Crystal	Symmetry	System	Functional	Remark	Substitution energy [eV]
TiS3	P21/m	Fe substituting for Ti, 1 in 8	rVV10	-	4.1
Fe3B4	Immm, No. 71	substitutional S on the B site (9-fold site), 1 out of 20	GGA-PBEsol	-	2.5
MgAg2SnSe4	I-42m	Cd substituting for Ag, 1 in 10	HSE06	doubtful: it includes the strain energy of another functional's geometry	-0.1
BaSc2O4	I41/amd	Pb substituting for Sc, 1 in 8	PET-OMat-S (machine-learned potential)	-	6.4
A15 triniobium aluminide	-	substitutional Y on the Nb site, 1 out of 24	GGA-PBEsol	-	1.0
Sc2S	P6_3mc, No. 186	substitutional Se on the S site, 1 out of 8	PET-MAD-S 1.6 (machine-learned potential)	-	0.8
Nb4Al3	Cmmm, No. 65	substitutional Sn on the Al site, 1 out of 12	r²SCAN	-	1.1
ordered Cd0.5Zn0.5S0.75Te0.25	P3m1, No. 156	substitutional P on the Te site (next to 1 Cd and 3 Zn), 1 out of 6	r²SCAN	-	0.7